Computed values

We ran PBEsol on perovskite-type SrTiO₃ in which calcium replaces 4 of the strontium atoms in 8 formula units ((111) thin film with 0% in-plane biaxial strain, single quasirandom configuration, P1 space group) (remark: not checked against measurements) and found that its ⟨σ_∥⟩ (tension positive) is 0.3 GPa.